DFT results

At the HSE06 + one-dimensional multiphonon theory level, silver substituting for titanium (Ag(Ti)) in tetragonal SrTiO₃ (net magnetization 1 μB (q = 0), 2 μB (q = -1)) (remark: one charge is never the lowest (negative U); the carrier changes its orbital on the way; depends on the cell's size; may include a distortion of the host itself; from an extrapolated curve; other routes probably dominate; such values missed their lab check badly, and real capture can be far faster) shows a direct multiphonon hole capture cross-section at 300 K, charge state -1 of 1.5e-15 cm², a direct multiphonon hole capture cross-section at 150 K, charge state -1 of 2.6e-15 cm², a direct multiphonon hole capture cross-section at 450 K, charge state -1 of 1e-15 cm², a hole trapping coefficient at 300 K via direct multiphonon emission, trap charge state -1 prior to capture of 9.8e-09 cm³/s and an E_a(σ_p) near 300 K, q = -1 before capture of -0.02 eV. According to r²SCAN + one-dimensional multiphonon theory with HSE06 coupling, the fluorine–scandium complex (F(N)–Sc(Ga)) in Ga1 N1 (net magnetization 0 μB (q = +2), 1 μB (q = +1)) (remark: one charge is never the lowest (negative U); one vibration describes it poorly; such values missed their lab check badly, and real capture can be far faster) has a direct multiphonon hole capture cross-section at 300 K, charge state +1 of 1.4e-19 cm². According to HSE06 + one-dimensional multiphonon theory, lead substituting for zinc (Pb(Zn)) in O1 Zn1 (net magnetization 0 μB (q = +2), 1 μB (q = +1)) (remark: other routes probably dominate; such values missed their lab check badly, and real capture can be far faster) has a direct multiphonon hole capture cross-section at 300 K, charge state +1 of 1.9e-20 cm², a direct multiphonon hole capture cross-section at 150 K, charge state +1 of 2.6e-21 cm², a direct multiphonon hole capture cross-section at 450 K, charge state +1 of 4.4e-20 cm², a hole trapping coefficient at 300 K via direct multiphonon emission, trap charge state +1 prior to capture of 1.7e-13 cm³/s and an E_a(σ_p) near 300 K, q = +1 before capture of 0.06 eV. According to HISS + one-dimensional multiphonon theory with HSE06 coupling, the gold–tin complex (Au(Si)–Sn(Si)) in Si (net magnetization 2 μB (q = +1), 1 μB (q = 0)) (remark: the spin is unsure; the carrier changes its orbital on the way; from an extrapolated curve; such values missed their lab check badly, and real capture can be far faster) has a direct multiphonon hole capture cross-section at 300 K, charge state 0 of 4.6e-16 cm². At the DD-r²SCAN + one-dimensional multiphonon theory with HSE06 coupling level, Re on Sn's site in rutile SnO2 (space group P42/mnm) (net spin 1 μB at charge +2 and 2 μB at charge +1) (remark: other routes probably dominate; such values missed their lab check badly, and real capture can be far faster) shows a σ_n(T = 300 K) for direct multiphonon capture of an electron at a defect of charge +2 of 6.7e-22 cm². According to DD-r²SCAN + one-dimensional multiphonon theory with HSE06 coupling, C on Ge's site next to C on Ge's site in diamond-cubic Ge (space group Fd-3m) (net spin 1 μB at charge -1 and 0 μB at charge -2) (remark: the spin is unsure; the pair isn't bound at some charges; such values missed their lab check badly, and real capture can be far faster) has a σ_n(T = 300 K) for direct multiphonon capture of an electron at a defect of charge -1 of 6.9e-16 cm². According to HISS + one-dimensional multiphonon theory with HSE06 coupling, phosphorus substituting for nitrogen (P(N)) in Al1 N1 (spin state with total moment 0 μB for defect charge +2 and 1 μB for defect charge +1, metastable form of the defect at charge +2) (remark: a lower electronic state was found; one vibration describes it poorly; other routes probably dominate; such values missed their lab check badly, and real capture can be far faster) has a σ_n(T = 300 K) for direct multiphonon capture of an electron at a defect of charge +2 of 1.5e-24 cm². According to DD-r²SCAN + one-dimensional multiphonon theory with HSE06 coupling, nitrogen substituting for oxygen (N(O)) in ordered Hf₀.₅Zr₀.₅O₂ (space group Pc) (O site, CN = 2 Hf + 1 Zr, ⟨d⟩ = 2.11 Å, M = 1 μB (q = 0) and 0 μB (q = -1), metastable geometry for q = -1) (remark: one charge is never the lowest (negative U); the host also self-traps holes; from an extrapolated curve; other routes probably dominate; such values missed their lab check badly, and real capture can be far faster) has a direct multiphonon hole capture cross-section at 300 K, charge state -1 of 4.3e-18 cm². According to HSE06 + one-dimensional multiphonon theory, mercury substituting for titanium (Hg(Ti)) in rutile TiO₂ (net magnetization 1 μB (q = -1), 0 μB (q = -2)) (remark: one charge is never the lowest (negative U); depends on the cell's size; the host also self-traps holes; other routes probably dominate; such values missed their lab check badly, and real capture can be far faster) has a direct multiphonon hole capture cross-section at 300 K, charge state -2 of 1.7e-17 cm², a direct multiphonon hole capture cross-section at 150 K, charge state -2 of 3.2e-17 cm², a direct multiphonon hole capture cross-section at 450 K, charge state -2 of 1.1e-17 cm², a hole trapping coefficient at 300 K via direct multiphonon emission, trap charge state -2 prior to capture of 1.2e-10 cm³/s and an E_a(σ_p) near 300 K, q = -2 before capture of -0.03 eV. According to r²SCAN + one-dimensional multiphonon theory with HSE06 coupling, the carbon–vacancy complex (C(O)–V(O)) in beta-Ga₂O₃ (at O sites with 3 Ga neighbors (average 1.91 Å) and 4 Ga neighbors (average 2.01 Å), spin moment 0 μB in the +2 charge state and 1 μB in the +1 charge state, with the +2 charge state in a metastable structure) (remark: one charge is never the lowest (negative U); other routes probably dominate; depends on where the coupling is taken; such values missed their lab check badly, and real capture can be far faster) has a σ_n(T = 300 K) for direct multiphonon capture of an electron at a defect of charge +2 of 5.5e-21 cm². At the DD-r²SCAN + one-dimensional multiphonon theory with HSE06 coupling level, an oxygen divacancy (V(O)–V(O)) in α-quartz SiO₂ (space group P3₂21) (spin state with total moment 0 μB for defect charge 0 and 1 μB for defect charge -1, metastable form of the defect at charge 0) (remark: such values missed their lab check badly, and real capture can be far faster) shows a σ_n(T = 300 K) for direct multiphonon capture of an electron at a defect of charge 0 of 1.2e-14 cm². According to r²SCAN + one-dimensional multiphonon theory with HSE06 coupling, the boron–oxygen complex (B(Si)–O(N)) in beta-Si₃N₄ (N site with 3 Si ligands, mean bond length 1.74 Å, net spin moment 1 μB when the charge is -1 and 0 μB when it is -2, metastable geometry at charge -2) (remark: one charge is never the lowest (negative U); the pair isn't bound at some charges; such values missed their lab check badly, and real capture can be far faster) has a σ_n(T = 300 K) for direct multiphonon capture of an electron at a defect of charge -1 of 7.9e-21 cm². According to r²SCAN + one-dimensional multiphonon theory with HSE06 coupling, silver substituting for germanium (Ag(Ge)) in tetragonal GeO₂ (spin state with total moment 0 μB for defect charge +1 and 1 μB for defect charge 0, metastable form of the defect at charge +1) (remark: from an extrapolated curve; other routes probably dominate; such values missed their lab check badly, and real capture can be far faster) has a σ_n(T = 300 K) for direct multiphonon capture of an electron at a defect of charge +1 of 2.7e-20 cm². According to DD-r²SCAN + one-dimensional multiphonon theory with HSE06 coupling, the tin–vacancy complex (Sn(Ga)–V(In)) in monoclinic Ga1 In1 O4 Zn1 (space group P2/m) (cation-ordered structure, In site coordinated by 6 O, average distance 2.19 Å, total magnetic moment 2 μB for q = +2 and 1 μB for q = +1) (remark: the same atoms are lower as another defect; from an extrapolated curve; such values missed their lab check badly, and real capture can be far faster) has a direct multiphonon hole capture cross-section at 300 K, charge state +1 of 1.1e-18 cm². According to HISS + one-dimensional multiphonon theory with HSE06 coupling, nitrogen in an interstitial position (Nᵢ) in bixbyite In₂O₃ (spin state with total moment 1 μB for defect charge +4 and 0 μB for defect charge +3, metastable form of the defect at charge +3) (remark: the same atoms are lower as another defect; near or past the s-wave limit, so it only shows fast capture; such values missed their lab check badly, and real capture can be far faster) has a σ_n(T = 300 K) for direct multiphonon capture of an electron at a defect of charge +4 of 1.5e-13 cm². According to HISS + one-dimensional multiphonon theory with HSE06 coupling, interstitial indium (Inᵢ) in In1 P1 (net magnetization 0 μB (q = +3), 1 μB (q = +2)) (remark: other routes probably dominate; such values missed their lab check badly, and real capture can be far faster) has a σ_n(T = 300 K) for direct multiphonon capture of an electron at a defect of charge +3 of 8.8e-23 cm².